First-principles data

r2SCAN+rVV10 gives BaSn2As2 (space group #166) a B_0 of 46 GPa. r2SCAN predicts that Pt9ZnIn2 (space group #123) has a B_0 of 225 GPa. r2SCAN gives Nb2Ga3 (space group Fdd2) a B_0 of 157 GPa. r2SCAN+U predicts that trirutile CoTa2O6 has a B_0 of 207 GPa.